| Formula | Symmetry | System | Functional | one-dimensional root-mean-square displacement of fluorine at 298 K from r2SCAN [Å] |
|---|---|---|---|---|
| Nd6C3F2 | C2/m | element: F | r2SCAN, harmonic | 0.128 |